Computed values

We ran r2SCAN meta-GGA on Ge at the [1-100](11-22) STGB in hcp Ru (tilt axis [1-100], boundary plane (11-22)) (area per solute atom of 0.95 nm²) (remark: only its sign was checked against measurements; the host has moments that may be an artifact) and found that its Rice-Wang change in the work of separation per solute atom (negative if embrittling) (solute at its most stable site on either fracture surface) is -1.87 eV and its change in the work of separation per area (solute at its most stable site on either fracture surface) is -0.32 J/m². We ran TASK on Hf on Si's site near the interface of pseudomorphic Si0.75Ge0.25 on Si(001) (2.1-Å depth into Si0.75Ge0.25 relative to interface 1, bonded to 4 Si atoms) (remark: one site in one model; one charge is only metastable; includes a wider rearrangement of the stack) and found that its transition level above valence band of Si0.75Ge0.25 (+2/0) is -0.56 eV.